Simulation summary

DFT-HSE06 predicts that Ca on Al's site next to interstitial H in alpha-Al2O3 (space group R-3c) (in its lowest form at each charge) (remark: the supercell may bias an open shell's anisotropy; not checked against measurements) has a gradient of formation energy against tensile biaxial strain, (001) plane, charge +1, p-type limit (E_F at VBM) of -316 meV/%, a dE_f/dε for uniaxial stress ∥ [100] (ε > 0 in tension, q = +1, E_F = E_VBM, min. over orientations) of -146 meV/% and a max. dE_f/dε over orientations (uniaxial stress ∥ [100], tensile ε > 0, q = +1, E_F = E_VBM) of -66 meV/%.
DD-r2SCAN gives a defect pair of Nb on the Hf site and N on the O site in monoclinic HfO2 (global-minimum configuration found for each charge state) (remark: the pair may not be bound; the supercell may bias an open shell's anisotropy; not checked against measurements) a gradient of formation energy against tensile biaxial strain, (001) plane, charge -2, p-type limit (E_F at VBM) of -120 meV/% and a slope of defect formation energy vs. tensile strain, uniaxial stress along [100], charge -2, Fermi level at the valence band edge of -134 meV/%.
DD-r2SCAN gives Ta on Hf's site next to interstitial O in HfZrO4 (space group Pc) (an ordered alloy, in its lowest form at each charge) (remark: the supercell may bias an open shell's anisotropy; not checked against measurements) a gradient of formation energy against tensile biaxial strain, (001) plane, charge -2, p-type limit (E_F at VBM) of 31 meV/% and a slope of defect formation energy vs. tensile strain, uniaxial stress along [100], charge -2, Fermi level at the valence band edge of 30 meV/%.
DFT-HSE06 predicts that a defect pair of Ga on the Si site and C on the O site in quartz (O2Si) (space group P3_221, No. 154) (global-minimum configuration found for each charge state) (remark: the supercell may bias an open shell's anisotropy; not checked against measurements) has a strain derivative of the formation energy in charge state 0 under tensile biaxial strain in the (001) plane of 131 meV/%, a strain derivative of the defect formation energy for uniaxial stress along [100] (tensile strain positive), charge state 0, minimum over defect orientations of -22 meV/% and a highest slope of formation energy vs. tensile strain among defect orientations, uniaxial stress along [100], charge 0 of 162 meV/%.
DFT-HSE06 predicts that Ca on the Sn site in rutile O2Sn (space group P4_2/mnm, No. 136) (global-minimum configuration found for each charge state) (remark: the supercell may bias an open shell's anisotropy; not checked against measurements) has a strain derivative of the formation energy in charge state 0 under tensile biaxial strain in the (001) plane of -204 meV/% and a strain derivative of the defect formation energy under uniaxial tension along [100], charge state 0 of -43 meV/%.
DFT-HSE06 predicts that Ir on Ga's site in β-Ga2O3 (space group C2/m) (in its lowest form at each charge) (remark: the supercell may bias an open shell's anisotropy; not checked against measurements) has a gradient of formation energy against tensile biaxial strain, (001) plane, charge +1, p-type limit (E_F at VBM) of -47 meV/% and a slope of defect formation energy vs. tensile strain, uniaxial stress along [100], charge +1, Fermi level at the valence band edge of 5 meV/%.